Computed values

Calculations on the transition state of the gas-phase ligand exchange Ru(C2H5)Cp(CO)2 + BH3 → RuHCp(CO)2 + BH2CH2CH3 (singlet path) with ωB97X-D3(BJ) yield a magnitude of the imaginary wavenumber of 204 1/cm and a Σq_Hirshfeld (atoms of reactant 1) of 0.49 e.

Calculations on the transition state of the gas-phase reaction Si(CH3)2(N(CH3)2)2 + Si(OH)(CH3)(OSiH3)2 → Si(CH3)(OSiH3)2(OSi(CH3)2(N(CH3)2)) + HN(CH3)2 (singlet path; second reactant: a molecular model of a silanol beside a methyl; surface modeled: a low-k organosilicate) with ωB97X-D3(BJ) yield a magnitude of the imaginary wavenumber of 96 1/cm and a Σq_Hirshfeld (atoms of reactant 1) of 0.37 e.

Calculations on the transition state of the gas-phase oxidative addition Rh(acac) + H2O → RhH(acac)(OH) (triplet path; acac: acetylacetonate) with ωB97X-D3(BJ) yield a magnitude of the imaginary wavenumber of 1081 1/cm, a Σq_Hirshfeld (atoms of reactant 1) of 0.12 e and a fragment spin population of reactant 1 of 1.81.

Calculations on the transition state of the gas-phase oxidative addition Rh(CH2CHCH2)(CO)2 + SiH2Cl2 → Rh(CH2CHCH2)(SiH2Cl)Cl(CO)2 (singlet path) with ωB97X-D3(BJ) yield a magnitude of the imaginary wavenumber of 130 1/cm and a Σq_Hirshfeld (atoms of reactant 1) of 0.21 e.

With ωB97X-D3(BJ), we obtain for the gas-phase ligand-exchange TS for SiHCl3 + Al(CH3)3 → SiCl3CH3 + AlH(CH3)2 (singlet path) a magnitude of the imaginary wavenumber of 81 1/cm, a Si···Al separation in the additional bonding contact between the reactants of 2.62 angstrom, a MBO of the extra Si–Al bond between the two reactants of 0.29 and a Σq_Hirshfeld (atoms of reactant 1) of -0.17 e.

Calculations on the transition state of the gas-phase ligand exchange MoBr4 + AlH3 → MoHBr3 + AlH2Br (triplet path) with ωB97X-D3(BJ) yield a magnitude of the imaginary wavenumber of 34 1/cm, a Mo···Al separation in the additional bonding contact between the reactants of 2.99 angstrom, a MBO of the extra Mo–Al bond between the two reactants of 0.21, a Br···Al separation in the additional bonding contact between the reactants of 2.50 angstrom, a MBO of the extra Br–Al bond between the two reactants of 0.54 and a Σq_Hirshfeld (atoms of reactant 1) of 0.10 e.

Calculations on the transition state of the gas-phase oxygen transfer Co(CO)3 + N2O → CoO(CO)3 + N2 (doublet path, step 1 of 2) with ωB97X-D3(BJ) (remark: spin-contaminated) yield a magnitude of the imaginary wavenumber of 353 1/cm, a Co···N separation in the additional bonding contact between the reactants of 2.40 angstrom, a MBO of the extra Co–N bond between the two reactants of 0.25, a Σq_Hirshfeld (atoms of reactant 1) of 0.42 e and a fragment spin population of reactant 1 of 1.76.

With ωB97X-D3(BJ), we obtain for the gas-phase ligand-exchange TS for Rh(CH2CHCH2)3 + BCl3 → Rh(CH2CHCH2)2Cl + BCl2CH2CHCH2 (singlet path, step 1 of 2) a magnitude of the imaginary wavenumber of 158 1/cm and a Σq_Hirshfeld (atoms of reactant 1) of 0.57 e.

With ωB97X-D3(BJ), we obtain for the transition state for conversion of MoO2Br2 and N2H4 into MoO2(NH2NH)Br and HBr by homogeneous vapor-phase protonolysis (singlet path, step 1 of 2) a magnitude of the imaginary wavenumber of 29 1/cm, a Br···H separation in the additional bonding contact between the reactants of 2.13 angstrom, a MBO of the extra Br–H bond between the two reactants of 0.25 and a Σq_Hirshfeld (atoms of reactant 1) of -0.38 e.

With ωB97X-D3(BJ), we obtain for the transition state of the gas-phase ligand exchange Ir(CH2CHCH2)(CO)3 + SiH2Cl2 → IrCl(CO)3 + SiH2ClCH2CHCH2 (singlet path) a magnitude of the imaginary wavenumber of 91 1/cm and a Σq_Hirshfeld (atoms of reactant 1) of 0.54 e.

With ωB97X-D3(BJ), we obtain for the transition state of the gas-phase abstraction Ru(EtCp)2 + CH3 → Ru(cyclo[C(CHCH3)CHCHCHCH])(EtCp) + CH4 (doublet path) a magnitude of the imaginary wavenumber of 1695 1/cm, a Σq_Hirshfeld (atoms of reactant 1) of 0.02 e and a fragment spin population of reactant 1 of 0.47.

Calculations on the transition state for the abstraction channel leading to Ga(CH2)(CH3)2 + H2O in the gas-phase reaction of Ga(CH3)3 with OH (doublet path) with ωB97X-D3(BJ) yield a magnitude of the imaginary wavenumber of 1442 1/cm, a Ga···O separation in the additional bonding contact between the reactants of 2.01 angstrom, a MBO of the extra Ga–O bond between the two reactants of 0.57, a Σq_Hirshfeld (atoms of reactant 1) of 0.16 e and a fragment spin population of reactant 1 of 0.95.

Calculations on the transition state of the gas-phase silylation Nb(CH3)3Cl2 + Si2H6 → Nb(SiH3)(CH3)3Cl + SiH3Cl (singlet path) with ωB97X-D3(BJ) yield a magnitude of the imaginary wavenumber of 270 1/cm, a Nb···Si separation in the additional bonding contact between the reactants of 2.70 angstrom, a MBO of the extra Nb–Si bond between the two reactants of 0.42, a Nb···H separation in the additional bonding contact between the reactants of 2.00 angstrom, a MBO of the extra Nb–H bond between the two reactants of 0.27 and a Σq_Hirshfeld (atoms of reactant 1) of -0.03 e.

With ωB97X-D3(BJ), we obtain for the transition state of the gas-phase oxidative addition Ru(cymene) + HI → RuH(cymene)I (triplet path; cymene: p-cymene) a magnitude of the imaginary wavenumber of 568 1/cm, a Σq_Hirshfeld (atoms of reactant 1) of -0.12 e and a fragment spin population of reactant 1 of 1.83.

Calculations on the transition state of the gas-phase ligand exchange GeCl4 + Zn(C2H5)2 → GeCl3CH2CH3 + Zn(C2H5)Cl (singlet path) with ωB97X-D3(BJ) yield a magnitude of the imaginary wavenumber of 157 1/cm, a Cl···Zn separation in the additional bonding contact between the reactants of 2.72 angstrom, a MBO of the extra Cl–Zn bond between the two reactants of 0.20 and a Σq_Hirshfeld (atoms of reactant 1) of -0.07 e.

Calculations on the transition state of the gas-phase reaction Hf(CH3O)3Cp + cyclo[OSiH2OSiH2OSiH2] → Hf(OSiH2OSiH2OSiH2(cyclo[CHCHCHCHCH]))(CH3O)3 (singlet path; second reactant: a molecular model of a siloxane ring of three Si; surface modeled: silica) with ωB97X-D3(BJ) yield a magnitude of the imaginary wavenumber of 114 1/cm, a C···Si separation in the additional bonding contact between the reactants of 2.45 angstrom, a MBO of the extra C–Si bond between the two reactants of 0.25 and a Σq_Hirshfeld (atoms of reactant 1) of 0.22 e.